Simulation summary

compound  system  method  remark  result
Σ5 (310)[001] symmetric tilt coincidence-site-lattice boundary in CsCl-type IrAl with Sn occupying the Ir site  solute on the Ir site 1.3 Å away from the interface plane, boundary area of 0.85 nm² per solute atom  r2SCAN  not checked against measurements  segregation energy from a substitutional site in bulk IrAl (negative if bound) -2.91 eV
Al-site Co at the coincidence interface of IrAl(110) on O-terminated α-quartz SiO2(0001)  substituting for Al 1.0 Å from the interface plane, one solute atom per 1.27 nm², matched at 10:6 surface cells, rotated by 0°, SiO2 strained by 1.4% and -0.6%  r2SCAN  not checked against measurements; an idealized interface, with no sites tried inside the SiO2; the partner has distorted; the host has moments that may be an artifact  segregation energy from a substitutional site in bulk IrAl (negative if bound) 1.07 eV
S in place of Al at the IrAl(110) / TaN(0001) (WC-type, Ta-terminated) coincidence interface  1.14 nm² of interface per solute atom, surface cell ratio 9:16, relative rotation 5.9°, residual TaN strain -0.4% / -4.2%  r2SCAN  not checked against measurements; an idealized interface, with no sites tried inside the TaN  segregation energy from a substitutional site in bulk IrAl (negative if bound) (most stable site) -2.17 eV